formula & symmetry & case & method & remark & lowest optical phonon frequency at Γ (imaginary shown as negative) [cm^-1] \\
\hline
C16H12N2O8PtS4 & P-1 & at 4 GPa & HSE06+D3(BJ) & doubtful: the cell isn't fully relaxed & 71.85 \\
BeCdSe2 & I-42d & - & SOGGA & - & 56.40 \\